According to r2SCAN, for the best-conducting or the mean polarisation, Lu3CSb (space group Pm-3m) (remark: above a zero of ε1 at 2.16 eV that is too damped to count) has an energy of the lowest plasmon for the best-conducting or the mean polarisation of 16.32 eV. At the r2SCAN, for the best-conducting or the mean polarisation level, ScZr3Ni2 (space group Pmc21) (remark: above a zero of ε1 at 0.62 eV that is too damped to count) shows an energy of the lowest plasmon for the best-conducting or the mean polarisation of 15.25 eV. According to r2SCAN, for the best-conducting or the mean polarisation, CaNiCu4 (space group P-6m2) has an energy of the lowest plasmon for the best-conducting or the mean polarisation of 8.62 eV. According to r2SCAN+rVV10, for the best-conducting or the mean polarisation, Hf2NH2 (space group P-3m1) has an energy of the lowest plasmon for the best-conducting or the mean polarisation of 19.03 eV. According to r2SCAN, for the best-conducting or the mean polarisation, Nb2In7C (space group R-3m) has an energy of the lowest plasmon for the best-conducting or the mean polarisation of 13.15 eV. According to r2SCAN+rVV10, for the best-conducting or the mean polarisation, Na4In2H (space group Cmmm) (remark: above a zero of ε1 at 0.61 eV that is too damped to count) has an energy of the lowest plasmon for the best-conducting or the mean polarisation of 9.83 eV. At the r2SCAN, for the best-conducting or the mean polarisation level, Ca5Pb3 (space group P63/mcm) (remark: above a zero of ε1 at 0.99 eV that is too damped to count) shows an energy of the lowest plasmon for the best-conducting or the mean polarisation of 10.73 eV. According to r2SCAN, for the best-conducting or the mean polarisation, ordered PdIn0.5Al0.5 (space group Fm-3m) has an energy of the lowest plasmon for the best-conducting or the mean polarisation of 2.21 eV. According to r2SCAN+D4, for the best-conducting or the mean polarisation, TiMo2 (space group I4/mmm) has an energy of the lowest plasmon for the best-conducting or the mean polarisation of 11.13 eV. According to r2SCAN, for the best-conducting or the mean polarisation, Tl5O2 (space group R3m) has an energy of the lowest plasmon for the best-conducting or the mean polarisation of 10.91 eV. According to r2SCAN, for the best-conducting or the mean polarisation, CdTaS2 (space group P63/mmc) has an energy of the lowest plasmon for the best-conducting or the mean polarisation of 1.66 eV. At the r2SCAN, for the best-conducting or the mean polarisation level, LiCdIn (space group P-6m2) shows an energy of the lowest plasmon for the best-conducting or the mean polarisation of 9.64 eV. According to r2SCAN, for the best-conducting or the mean polarisation, B2 YRh (space group Pm-3m) (wavelength: 1550, thickness: 10) (remark: above a zero of ε1 at 2.42 eV that is too damped to count) has an energy of the lowest plasmon for the best-conducting or the mean polarisation of 10.49 eV. At the r2SCAN, for the best-conducting or the mean polarisation level, CaCu3Zn2 (space group Cmmm) shows an energy of the lowest plasmon for the best-conducting or the mean polarisation of 12.07 eV. According to r2SCAN, for the best-conducting or the mean polarisation, thiospinel CuIr2S4 has an energy of the lowest plasmon for the best-conducting or the mean polarisation of 1.03 eV. At the r2SCAN, for the best-conducting or the mean polarisation level, TaVC2 (space group R-3m) (remark: above a zero of ε1 at 1.98 eV that is too damped to count) shows an energy of the lowest plasmon for the best-conducting or the mean polarisation of 11.61 eV.